First-principles data

- H2 adsorbed on Zn-precovered Ir(111) with 15.5 Zn atoms per nm², surface cell area 1.03 nm²: RPBE//rev-vdW-DF2 (remark: the same calculation in rev-vdW-DF2 missed its lab check on clean surfaces) surface binding energy of the adsorbate, Eb (negative if bound) 0.00 eV, change in adsorption energy relative to the clean surface (positive = weaker binding) -0.02 eV
- hexafluorobutadiene adsorbed on bare InP(110), non-dissociative adsorption, θ = 0.68 nm⁻²: r2SCAN+rVV10 (remark: this method missed its lab check) adsorption energy, negative when adsorption is favourable -1.26 eV
- NO adsorbate on a clean NiSi(010) substrate, space group Pnma (No. 62, standard setting), b shortest, non-dissociative adsorption, θ = 0.89 nm⁻²: RPBE (remark: not checked against measurements; the thin slab distorts; the surface is metastable, as it has a lower form; at best metastable, as a reacted form is lower in r2SCAN+rVV10) adsorption energy, negative when adsorption is favourable -1.62 eV
- B2H6 on a fluorinated monoclinic HfO2(001) slab with 7.6 F in bridging sites per nm², non-dissociative adsorption, θ = 0.95 nm⁻²: r2SCAN+rVV10 (remark: not checked against measurements; one of several forms of this termination; the surface is metastable, as it has a lower form; at best metastable, as a reacted form is lower in r2SCAN+rVV10) adsorption energy, negative when adsorption is favourable -0.55 eV
- ClF3 on hydroxylated monoclinic ZrO2(-111) with 4.5 bridging OH per nm², non-dissociative adsorption, θ = 0.75 nm⁻²: RPBE-D3//r2SCAN+rVV10 (remark: not checked against measurements; at best metastable, as a reacted form is lower in r2SCAN+rVV10) adsorption energy, negative when adsorption is favourable -1.23 eV
- adsorbed O2 on rutile TiO2(110) after chlorination to 2.6 terminal plus 2.6 bridging Cl per nm², non-dissociative adsorption, θ = 0.87 nm⁻²: r2SCAN+rVV10 (remark: not checked against measurements; depends on the slab's thickness) adsorption energy, negative when adsorption is favourable -0.24 eV
- HNMe2 adsorbed on bare wurtzite ZnO(10-10), coverage 0.75 per nm², intact: r2SCAN+rVV10 adsorption energy, negative when adsorption is favourable -1.75 eV
- trimethyl(pyrrolidino)silane adsorbed on dried amorphous SiO2, with strained, exposed Si and 1.4 free OH per nm², non-dissociative adsorption, θ = 0.69 nm⁻²: ωB97M-V//r2SCAN+rVV10 (remark: the same calculation in r2SCAN+rVV10 missed its lab check; one small patch, and a learned potential made the glass; the surface is metastable, as it has a lower form) adsorption energy, negative when adsorption is favourable -2.00 eV
- 2,3-dimethyl-1,3-butadiene adsorbed on hydroxylated α-Al2O3(0001), with 15.3 bridging OH per nm², non-dissociative adsorption, θ = 0.73 nm⁻²: RPBE-D3//r2SCAN+rVV10 (remark: not checked against measurements) adsorption energy, negative when adsorption is favourable -0.75 eV
- NF3 adsorbed on bare Ge(100), with buckled dimers (p(2×2)), coverage 0.78 per nm², intact: r2SCAN+rVV10 (remark: this method missed its lab check; at best metastable, as a reacted form is lower in r2SCAN+rVV10) adsorption energy, negative when adsorption is favourable -0.26 eV
- Zr(NMe2)4 adsorbed on bare Si(100), with buckled dimers (p(2×2)), non-dissociative adsorption, θ = 0.85 nm⁻²: HSE06-D3//r2SCAN+rVV10 (remark: the same calculation in r2SCAN+rVV10 missed its lab check) adsorption energy, negative when adsorption is favourable -4.52 eV
- NH3 adsorbate on (2×1)-reconstructed diamond(100) terminated by one H per surface dimer atom, non-dissociative adsorption, θ = 0.99 nm⁻²: RPA+rSE@PBEsol//r2SCAN+rVV10 (remark: not checked against measurements) adsorption energy, negative when adsorption is favourable -0.13 eV